Compound, Case, Functional, Remark, Calculated largest spacing between adjacent energy levels near the Fermi level [eV], Calculated E_LUMO − E_HOMO [eV], net magnetic moment of the simulation cell (spin only) [μ_B], Largest local spin magnetic moment μ_spin [μ_B]
trirutile NiTa2O6, "substitutional Ag impurity at the Ni site (Ag_Ni), sublattice concentration 1/4", r²SCAN0, "doubtful: the moment doesn't fit the electron count, so bands are partly filled on this k-mesh", 3.072, 0.000, 6, 1.798